Computed values

AM05 gives ZrZnAgCuSe₄ (space group C2) a mixing enthalpy with respect to Fmm2 Cu₂ZnZrSe₄ and Fmm2 Ag₂ZnZrSe₄ of -0.870 meV per atom. DFT-HSE06 gives Zr₂Zn₂AgCu₃Se₈ (space group C2) (remark: doubtful: it includes the strain energy of another functional's geometry) a mixing enthalpy with respect to Fmm2 Cu₂ZnZrSe₄ and Fmm2 Ag₂ZnZrSe₄ of 8.863 meV per atom.